Computed values

HSE06 hybrid DFT predicts that a silicon vacancy neighboring fluorine replacing carbon in 4H-SiC (most stable geometry for each charge state) (remark: not checked against measurements) has an ε(0/-1) − E_VBM at ΔV/V = -1.5% (hydrostatic) of 2.088 eV, an ε(0/-1) − E_VBM at ΔV/V = +1.5% (hydrostatic) of 2.057 eV, a (0/-1) charge transition level above the VBM at -2% biaxial strain in the (001) plane of 2.078 eV, an ε(0/-1) − E_VBM for the lowest-energy orientation under [100] uniaxial stress at -1% strain of 2.056 eV and an ε(0/-1) − E_VBM for the lowest-energy orientation under [100] uniaxial stress at +1% strain of 2.040 eV.